Simulation summary

[r2SCAN] Ti2Mo in P-3m1: density ρ = 6.53 g/cc, energy relative to competing phases = 14 meV atom⁻¹, E_coh = 5.07 eV per atom, density of states at the Fermi level = 1.10 per eV per atom
[r2SCAN+rVV10] CsRh2As2 in I4/mmm: density ρ = 6.92 g/cc, energy relative to competing phases = -138 meV atom⁻¹, E_coh = 4.43 eV per atom, density of states at the Fermi level = 0.28 per eV per atom
[r2SCAN] delta-Ni5Ga3: density ρ = 9.08 g/cc, energy relative to competing phases = -4 meV atom⁻¹, E_coh = 4.33 eV per atom, density of states at the Fermi level = 0.48 per eV per atom
[r2SCAN] Zr2TcIn in P4/mmm: density ρ = 8.23 g/cc, energy relative to competing phases = -8 meV atom⁻¹, E_coh = 5.47 eV per atom, density of states at the Fermi level = 0.26 per eV per atom
[r2SCAN] K2LiBF6 in Fm-3m: density ρ = 3.21 g/cc, energy relative to competing phases = 321 meV atom⁻¹, E_coh = 4.33 eV per atom
[r2SCAN+rVV10] Cs2SrCl4 in I-42d: density ρ = 3.62 g/cc, energy relative to competing phases = 68 meV atom⁻¹, E_coh = 3.79 eV per atom
[r2SCAN+rVV10] K2SrAu3Sb3 in P63/mcm: density ρ = 6.99 g/cc, energy relative to competing phases = 39 meV atom⁻¹, E_coh = 3.22 eV per atom, density of states at the Fermi level = 0.64 per eV per atom
[PBEsol] KBH4 in F-43m: density ρ = 1.11 g/cc [observed: density 1.178 g/cm³ (cubic)]
[r2SCAN+D4] LuOI in P4/nmm: density ρ = 7.67 g/cc, energy relative to competing phases = -80 meV atom⁻¹
[r2SCAN] Li6BaZn2 in R-3m: density ρ = 2.48 g/cc, E_coh = 1.63 eV per atom, density of states at the Fermi level = 0.416 per eV per atom
[r2SCAN] CsIO3 in R3m: density ρ = 4.96 g/cc, energy relative to competing phases = -84 meV atom⁻¹, E_coh = 3.11 eV per atom [observed: CsIO3 (phase not stated): density 4.85 g/cm³ (298 K)]
[r2SCAN+rVV10] InSe in Pnnm: density ρ = 6.11 g/cc, energy relative to competing phases = 16 meV atom⁻¹, E_coh = 3.31 eV per atom [observed: InSe (phase not stated): density 5.55 g/cm³]
[r2SCAN+rVV10] Sb2As2Se5I2 in P2: density ρ = 5.02 g/cc, energy relative to competing phases = 54 meV atom⁻¹, E_coh = 2.76 eV per atom
[optB86b-vdW] Li3MgCd2Sb3 in Imm2: density ρ = 4.77 g/cc
[r2SCAN+rVV10] PdIn4 in P4/mcc: density ρ = 8.19 g/cc, energy relative to competing phases = 74 meV atom⁻¹, E_coh = 3.24 eV per atom, density of states at the Fermi level = 0.36 per eV per atom
[r2SCAN+rVV10] Cs2TiSe3 in Cmcm: density ρ = 4.44 g/cc, energy relative to competing phases = -56 meV atom⁻¹, E_coh = 3.95 eV per atom
[r2SCAN] RaBa3N in Pmma, ISPIN = 1: density ρ = 4.06 g/cc, E_coh = 2.78 eV per atom, density of states at the Fermi level = 0.961 per eV per atom
[r2SCAN] ordered Sr0.5Ca0.5PdH2 in P4/mmm: density ρ = 5.59 g/cc, energy relative to competing phases = 29 meV atom⁻¹, E_coh = 3.27 eV per atom, density of states at the Fermi level = 0.25 per eV per atom
[r2SCAN] Na2MgSiS4 in C2: density ρ = 2.08 g/cc, energy relative to competing phases = 25 meV atom⁻¹, E_coh = 3.83 eV per atom
[r2SCAN+rVV10] HfTaB4 in P6/mmm: density ρ = 11.83 g/cc, energy relative to competing phases = 17 meV atom⁻¹, E_coh = 7.61 eV per atom, density of states at the Fermi level = 0.20 per eV per atom
[r2SCAN+rVV10] Ag2Se in R-3m: density ρ = 6.64 g/cc, E_coh = 2.89 eV per atom, density of states at the Fermi level = 0.029 per eV per atom [observed: Ag2Se (P212121): cohesive energy 2.91 eV per atom (heats of formation); Ag2Se (naumannite, P212121): density 8.24 g/cm³ (calculated from X-ray cell)]
[r2SCAN+rVV10] CsNaTe in P4/nmm: density ρ = 3.97 g/cc, energy relative to competing phases = -51 meV atom⁻¹, E_coh = 2.71 eV per atom
[r2SCAN] KNa2B3O6 in C2/c: density ρ = 2.47 g/cc, energy relative to competing phases = 17 meV atom⁻¹, E_coh = 5.65 eV per atom
[r2SCAN+rVV10] Ac4BiSb3O4 in Pm: density ρ = 8.29 g/cc, energy relative to competing phases = 13 meV atom⁻¹, E_coh = 5.59 eV per atom